Calculated properties

Task: estimate the LDA result for Al2AsSb [R3m] (-1.5% biaxial strain in the (0001) plane).
Answer: lowest zone-centre optic mode frequency (negative when imaginary) 55.12 cm^-1

Task: estimate the MACE-MPA-0+D3(BJ) (machine-learned potential) result for GaAl3O6 [Cm].
Answer: mean atomic volume 10 Å³/atom